Calculated properties

According to DFT-r2SCAN, In2 Ir1 Mg4 Rh1 (space group P-6m2) has an average Bader volume of Mg of 6.9 Å3, an average Bader volume of Rh of 36.2 Å3, an average Bader volume of Ir of 39.8 Å3 and an average Bader volume of In of 25.1 Å3.
At the r2SCAN+rVV10 level, Br6 Fr1 Re1 (space group C2/c) shows an average Bader volume of Fr of 39.4 Å3, an average Bader volume of Re of 14.3 Å3 and an average Bader volume of Br of 33.5 Å3.